{"compound": "amorphous InGaZnO4 of low density (4.75 g/cm³)", "system": "O atom (neighbours Ga at 1.85 Å (which has 4 O), Zn at 1.99 Å (4 O), In at 2.07 Å (5 O)), defect-free, quenched sample 4, 1 eV broadening, energy scale calibrated to ZnO's measured peak", "method": "LAK with a full core hole on r2SCAN geometries", "remark": "such values missed their lab check; a learned potential made the glass", "onset of the O K-edge absorption (where the cross-section reaches 0.25 Mb) [eV]": 531.57, "centroid of the O K-edge absorption (over 528 to 548 eV) [eV]": 538.59, "peak energy of the O K-edge absorption (1st of 3 peaks) [eV]": 533.2, "peak energy of the O K-edge absorption (2nd of 3 peaks) [eV]": 535.6, "peak energy of the O K-edge absorption (3rd of 3 peaks) [eV]": 539.3}